DFT results

## C3 Si4 in R-3m
SevenNet-0 (machine-learned potential) results
volume: 11.7 Å³/atom

## As1 Ga6 N5 in P3m1
MACE-MPA-0 (machine-learned potential) results
remark: without LO-TO splitting
highest zone-center phonon: 656 cm-1

## N3 Sc2 Y1 in P-3m1
PBE results
remark: doubtful
shear modulus (Hill average): 134.3 GPa
Young's modulus (Hill average): 322.8 GPa
elastic constant C11: 361.2 GPa
elastic constant C12: 93.44 GPa
elastic constant C13: 85.10 GPa
elastic constant C33: 375.5 GPa

## Cl1 Cs1 Ge1 I2 in Pmm2
vdW-DF-cx results
calculated smallest direct gap: 0.719 eV